Sr2Nb2O7 in Cmc21 was studied in r²SCAN (remark: doubtful), where its harmonic average of the effective mass of holes over crystal directions equals 1.986 m_e. The (100) surface of tetragonal AgZnAsO4 in I-4 (film 12.4 angstroms in thickness) was studied in DFT-LDA, where its E_vac − E_CBM equals 5.9 eV. The (100) surface of monoclinic RbAgInCl6 in C2 (film 6.9 angstroms in thickness) was studied in GGA-PBEsol, where its mean density of states in a window of roughly ±0.2 eV centred on E_F equals 0.608 states/eV per atom. orthorhombic Mo12PtGe3 in Pmmm was studied in r²SCAN, where its mean density of states in a window of roughly ±0.4 eV centred on E_F equals 0.503 states/eV per atom.